Q: What does DFT (PBEsol) give for SnZn5Y6 [Immm]?
A: The lattice constant a is 5.022 angstrom, the length of lattice vector b is 7.119 angstrom and the unit-cell parameter c is 15.10 angstrom.

Q: What does r2SCAN+SOC give for a neutral B interstitial in Pt2Cu3Al4 [P2/m] (36-atom cell)?
A: The density of states within about 0.4 eV of the Fermi energy is 0.337 states/eV per atom.

Q: What does r2SCAN+SOC give for Sr substituting for V in B2 VRu [Pm-3m] (1 in 16) (remark: doubtful: it includes the strain energy of another functional's geometry)?
A: The substitution energy is 3.57 eV.

Q: What does DFT (r2SCAN) give for a (10-10)-oriented surface of Zn2Ni2NbTi [P-3m1] (14.7 Å thin film)?
A: The work function Φ is 4.84 eV.

Q: What does hybrid DFT (HSE06) give for the (110) surface of Nb2Mo2CN3 [P2/m] (12.7 Å film)?
A: The calculated bandgap energy is 0.00 eV.

Q: What does hybrid DFT (HSE06) give for Ta2Pt9Ag [P4/mmm]?
A: The density of states within about 0.4 eV of the Fermi energy is 0.316 states/eV per atom.

Task: estimate the r2SCAN+SOC result for a (100)-oriented surface of AlAu6Pd2 [C2/m] (7.0 Å thin film) (remark: doubtful: it includes the strain energy of another functional's geometry).
Answer: surface energy 0.99 J/m²

Q: What does TM give for Fe3Y2Si [P63/mmc]?
A: The density of states within about 0.4 eV of the Fermi energy is 0.837 states/eV per atom, the near-EF spin polarization is -25.84 % and the largest atomic spin magnetic moment is 1.659 Bohr magnetons.

Task: estimate the hybrid DFT (HSE06) result for the Co_{Pt} defect in PtIrTiMg [I-4m2] (1 of 8 replaced).
Answer: density of states within about 0.4 eV of the Fermi energy 0.223 states/eV per atom

Task: estimate the DFT (PBEsol) result for a (100)-oriented surface of MnCd4S4Se [I-4] (18.3 Å thin film).
Answer: total magnetic moment per atom 0.50 μB per atom

Task: estimate the PET-OMat-S (machine-learned potential) result for the neutral v_{Ti} defect in Ti3ScMg2S8 [R-3m] (relative to the pure elements, supercell of 28 atoms).
Answer: E_form 3.45 eV

Task: estimate the HSEsol result for a (100)-oriented surface of Al6Ti [C2/m] (9.5 Å thin film).
Answer: work function Φ 3.97 eV

Task: estimate the r2SCAN+rVV10 result for Ni2SrBaO6 [P-6m2].
Answer: electron effective mass 1.42 m_e

Q: What does rMS-RPBEl give for a (11-20)-oriented surface of PdY2As2 [P63mc] (8.5 Å thin film)?
A: The electron affinity χ is 3.36 eV.

Q: What does evGW0@r2SCAN give for the Sr_{Ba} defect in ZrBa6O8 [I4/mmm] (1 of 12 replaced)?
A: The calculated largest Eg near the Fermi energy is 3.881 eV and the calculated HOMO-LUMO gap is 3.881 eV.

Task: estimate the hybrid DFT (HSE06) result for a (0001)-oriented surface of Mo6V [R-3m] (6.3 Å thin film) (remark: doubtful: it includes the strain energy of another functional's geometry).
Answer: surface energy 3.49 J/m²